Simulation summary

trigonal In<sub>2</sub>AlAs<sub>2</sub>Sb in P3m1, No. 156 by MACE-MPA-0 (machine-learned potential) -> Voigt–Reuss–Hill shear modulus 20.35 GPa, polycrystalline Young's modulus (Hill) 53.61 GPa, elastic tensor component C<sub>11</sub> 80.13 GPa, elastic tensor component C<sub>12</sub> 33.98 GPa, elastic tensor component C<sub>13</sub> 30.22 GPa, elastic tensor component C<sub>33</sub> 90.27 GPa
trigonal Mg<sub>2</sub>BeHg<sub>3</sub>Te<sub>6</sub> (magnesium beryllium mercury telluride) in P3m1, No. 156 by PET-OMat-S (machine-learned potential) -> Voigt–Reuss–Hill shear modulus 13.33 GPa, polycrystalline Young's modulus (Hill) 35.59 GPa, elastic tensor component C<sub>11</sub> 54.51 GPa, elastic tensor component C<sub>12</sub> 27.00 GPa, elastic tensor component C<sub>13</sub> 23.76 GPa, elastic tensor component C<sub>33</sub> 65.00 GPa
tetragonal CaAg<sub>3</sub>Ga intermetallic in I4mm, No. 107 by PET-OMat-S (machine-learned potential) -> Voigt–Reuss–Hill shear modulus 7.57 GPa, polycrystalline Young's modulus (Hill) 21.73 GPa, elastic tensor component C<sub>11</sub> 53.97 GPa, elastic tensor component C<sub>12</sub> 53.19 GPa, elastic tensor component C<sub>13</sub> 57.35 GPa, elastic tensor component C<sub>33</sub> 87.38 GPa
MoSi2-type FeAl<sub>2</sub> by DFT-PBEsol -> Voigt–Reuss–Hill shear modulus 116.2 GPa, polycrystalline Young's modulus (Hill) 279.5 GPa, elastic tensor component C<sub>11</sub> 279.8 GPa, elastic tensor component C<sub>12</sub> 96.41 GPa, elastic tensor component C<sub>13</sub> 111.2 GPa, elastic tensor component C<sub>33</sub> 218.3 GPa
tetragonal Pt<sub>2</sub>PdAl intermetallic in P4/mbm, No. 127 by EAM (force field) (remark: doubtful) -> Voigt–Reuss–Hill shear modulus 58.69 GPa, polycrystalline Young's modulus (Hill) 162.2 GPa, elastic tensor component C<sub>11</sub> 285.4 GPa, elastic tensor component C<sub>12</sub> 202.5 GPa, elastic tensor component C<sub>13</sub> 202.6 GPa, elastic tensor component C<sub>33</sub> 278.5 GPa
tetragonal TaPt intermetallic in P4/nmm, No. 129 by PET-OMat-S (machine-learned potential) -> Voigt–Reuss–Hill shear modulus 80.78 GPa, polycrystalline Young's modulus (Hill) 216.6 GPa, elastic tensor component C<sub>11</sub> 290.1 GPa, elastic tensor component C<sub>12</sub> 238.8 GPa, elastic tensor component C<sub>13</sub> 163.8 GPa, elastic tensor component C<sub>33</sub> 324.7 GPa
monoclinic CaGa<sub>2</sub>S<sub>2</sub>Te<sub>2</sub> in C2, No. 5 by PET-OMAD-S+D3(BJ) (machine-learned potential) -> Voigt–Reuss–Hill shear modulus 13.98 GPa, polycrystalline Young's modulus (Hill) 36.53 GPa, Poisson's ratio ν<sub>H</sub> in the Hill approximation 0.306, speed of sound (longitudinal, polycrystalline) 3.342 km s⁻¹, S-wave velocity of the polycrystalline material 1.766 km s⁻¹, Θ<sub>D</sub> (elastic) 197.4 K
rhombohedral ordered Mg<sub>0.4</sub>Cd<sub>0.6</sub>S<sub>0.6</sub>Te<sub>0.4</sub> in R3m, No. 160 by DFT-PBEsol -> Voigt–Reuss–Hill shear modulus 15.27 GPa, polycrystalline Young's modulus (Hill) 41.48 GPa, elastic tensor component C<sub>11</sub> 74.72 GPa, elastic tensor component C<sub>12</sub> 37.34 GPa, elastic tensor component C<sub>13</sub> 33.70 GPa
trigonal Sc<sub>5</sub>AlN<sub>6</sub> (scandium aluminum nitride) in P-3m1, No. 164 by PET-OMAD-S (machine-learned potential) -> Voigt–Reuss–Hill shear modulus 155.0 GPa, polycrystalline Young's modulus (Hill) 370.6 GPa, elastic tensor component C<sub>11</sub> 419.5 GPa, elastic tensor component C<sub>12</sub> 98.57 GPa, elastic tensor component C<sub>13</sub> 88.89 GPa, elastic tensor component C<sub>33</sub> 432.1 GPa
monoclinic ordered Cd<sub>0.4</sub>Hg<sub>0.4</sub>Zn<sub>0.2</sub>Se in Cm, No. 8 by DFT-PBEsol -> Voigt–Reuss–Hill shear modulus 16.74 GPa, polycrystalline Young's modulus (Hill) 45.50 GPa, Poisson's ratio ν<sub>H</sub> in the Hill approximation 0.359, speed of sound (longitudinal, polycrystalline) 3.383 km s⁻¹, S-wave velocity of the polycrystalline material 1.587 km s⁻¹, Θ<sub>D</sub> (elastic) 177.0 K
orthorhombic Zr<sub>2</sub>TaN<sub>3</sub> (zirconium tantalum nitride) in Immm, No. 71 by MACE-MPA-0 (machine-learned potential) -> Voigt–Reuss–Hill shear modulus 86.68 GPa, polycrystalline Young's modulus (Hill) 236.2 GPa, Poisson's ratio ν<sub>H</sub> in the Hill approximation 0.362, speed of sound (longitudinal, polycrystalline) 6.485 km s⁻¹, S-wave velocity of the polycrystalline material 3.011 km s⁻¹, Θ<sub>D</sub> (elastic) 444.3 K
orthorhombic TiPd<sub>3</sub>Au<sub>2</sub> intermetallic in Cmmm, No. 65 by EAM (force field) -> Voigt–Reuss–Hill shear modulus 34.10 GPa, polycrystalline Young's modulus (Hill) 95.34 GPa, Poisson's ratio ν<sub>H</sub> in the Hill approximation 0.398, speed of sound (longitudinal, polycrystalline) 3.930 km s⁻¹, S-wave velocity of the polycrystalline material 1.617 km s⁻¹, Θ<sub>D</sub> (elastic) 215.6 K